Calculated properties

[PBEsol on HSE06 geometries] 2H-AlN, S incorporated on the N sublattice adjacent to a N vacancy, charge +1, spin 1/2, about C1 symmetry, nucleus: Al with 4 N at 1.88 to 1.89 Å, 6.02 Å from the atom with the most spin: aluminum-27 nuclear quadrupole coupling eQV_zz/h = 2.26 MHz, Voronoi atomic spin population ρ = 0.008 electrons
[r2SCAN on HSE06 geometries] alpha-Al₂O₃ (space group No. 167), C incorporated on the Al sublattice adjacent to Hf incorporated on the Al sublattice, charge +1, spin 1/2, about C3 symmetry, nucleus: Al with 6 O at 1.82 to 2.14 Å, 3.19 Å from the atom with the most spin, mean of 3 alike (remark: this charge is never the stable one): aluminum-27 nuclear quadrupole coupling eQV_zz/h = 5.02 MHz, Voronoi atomic spin population ρ = 0.006 electrons